YSc3B8 (P6/mmm) by LDA (remark: doubtful: it includes the strain energy of another functional's geometry) -> mixing enthalpy with respect to P6/mmm ScB₂ and P6/mmm YB₂ 25.05 meV atom⁻¹